[r2SCAN+rVV10] EtOH adsorbed on fluorinated bixbyite In2O3(111), with 10.1 F per nm², coverage 0.56 per nm², intact (remark: one of several forms of this termination; a bond of the surface opens): closest bonding distance of adsorbate O to surface In = 2.17 Å, shortest H-bond distance r(H···F), adsorbate O-H donor = 1.58 Å, largest change in O-H bond length on adsorption = 0.037 Å, largest change in C-O bond length on adsorption = 0.020 Å